- PuAl3 (Pm-3m), +3% biaxial strain in the (001) plane: DFT-PBEsol magnetic moment per atom 0.0 μB per atom
- tetragonal MnNi6In (P4/mmm): WC magnetic moment per atom 0.6 μB per atom
- monoclinic BaV3O8 (P21/m): HLE16 magnetic moment per atom 0.1 μB per atom
- ScVO3 (Pnma), +1% uniaxial strain along [010], other dimensions held: Hartree-Fock magnetic moment per atom 0.4 μB per atom
- MnFeCoNi (Pmmm): MS2 magnetic moment per atom 0.3 μB per atom [measured: MnFeCoNi (fcc, Fm-3m): saturation moment per atom 0.19 μB (as-cast, not at 0 K)]
- WV3O8 (Cmmm), +2% biaxial strain in the (001) plane: DFT-r2SCAN magnetic moment per atom 0.4 μB per atom
- AmOBr, nanosheet, biaxial in-plane strain ε = +2.25%: TM magnetic moment per atom 2.0 μB per atom
- cubic NbCoNiAl (F-43m): PBEsol+SOC magnetic moment per atom 0.2 μB per atom